{"compound": "AuBiKRb", "space_group": "P2_1/m", "method": "DD-RSH-CAM", "calculated minimum direct band gap [eV]": 1.643}
{"compound": "S3Se2TeZr3", "space_group": "Cm", "system": "+0.75% biaxial strain in the (001) plane", "method": "DFT-LDA", "remark": "doubtful: the gap is so narrow that the bands may be crossed or inverted", "calculated minimum direct band gap [eV]": 0.278}
{"compound": "HgNa2S3SeSi", "space_group": "Cm", "system": "on the lattice of Ag2HgSiS3Se", "method": "B1WC", "calculated minimum direct band gap [eV]": 2.609}
{"compound": "double perovskite AlNbO6Sr2", "system": "+2% biaxial strain in the (001) plane", "method": "GLLB-SC", "calculated minimum direct band gap [eV]": 5.284}
{"compound": "Al4As5Sc", "space_group": "I-4", "method": "revTPSS", "calculated minimum direct band gap [eV]": 1.844}
{"compound": "ordered In0.25Ga0.25Al0.5Sb", "space_group": "P-4m2", "system": "at 1 GPa", "method": "DFT-LDA", "calculated minimum direct band gap [eV]": 0.396}
{"compound": "LiIn2AlCl6", "space_group": "Fm-3m", "method": "HSE06 hybrid DFT", "calculated minimum direct band gap [eV]": 4.264}
{"compound": "BaCdMoO6Sr", "space_group": "F-43m", "method": "DD-PBE0", "calculated minimum direct band gap [eV]": 4.293}
{"compound": "TlInCl3", "space_group": "R3", "system": "+1.5% biaxial strain in the (0001) plane", "method": "HSE06 hybrid DFT", "calculated minimum direct band gap [eV]": 3.135}
{"compound": "As2K3Na6P", "space_group": "Immm", "system": "-3% biaxial strain in the (010) plane", "method": "PBEsol+D3", "calculated minimum direct band gap [eV]": 0.692}
{"compound": "GeP2Sr", "space_group": "I-42d", "method": "DFT (PBEsol)", "calculated minimum direct band gap [eV]": 1.071}
{"compound": "ordered ZnPbSe0.5S1.5", "space_group": "Pm", "method": "DD-r2SCANH", "calculated minimum direct band gap [eV]": 2.886}
{"compound": "AsGa4In3P6", "space_group": "R3m", "method": "MVS", "calculated minimum direct band gap [eV]": 1.805}
{"compound": "HfSiO4", "space_group": "I41/amd", "system": "-2% biaxial strain in the (110) plane", "method": "r2SCAN0", "calculated minimum direct band gap [eV]": 8.843, "strain energy [meV per atom]": 10.17, "direction-averaged in-plane stress σ_ip (positive for tension) [GPa]": -7.747}
{"compound": "InNO2Zn2", "space_group": "Cmc2_1", "method": "PBE0", "calculated minimum direct band gap [eV]": 2.363}
{"compound": "ordered Cd0.4Zn0.6Se0.4Te0.6", "space_group": "R3m", "method": "r2SCAN+D4", "calculated minimum direct band gap [eV]": 0.715}